According to r²SCAN+rVV10, one CO molecule on free-standing pristine graphene (in its physisorption well) has a distance of its centre of mass from the sheet's mid-plane of 3.17 Å, an angle between the line from the molecule's O to its C and the normal that points away from the sheet of 91 degrees, a Bader charge of the molecule of -0.01 e, a shortest distance from the molecule's C to the sheet's C of 3.23 Å, a shortest distance from the molecule's O to the sheet's C of 3.36 Å and a O-C bond length in the molecule of 1.136 Å.

According to r²SCAN+rVV10, one O2 molecule on free-standing monolayer h-BN with a four-atom hole (one N and its three neighbours) whose 6 rim atoms are replaced by O (at the transition state for passing through) has a distance of its centre of mass from the sheet's mid-plane of 0.01 Å, a lateral distance of its centre of mass from the defect's centre of 0.01 Å, an acute angle between the molecule's axis and the sheet's normal of 3 degrees, a Bader charge of the molecule of -0.02 e, a shortest distance from the molecule's O to the sheet's O of 2.64 Å and a O-O bond length in the molecule of 1.218 Å.